Calculated properties

formula; case; functional; E_vac − E_VBM [eV]
ScOBr; Ti substituting for Sc in a sheet, 1 in 8; r2SCAN; 5.29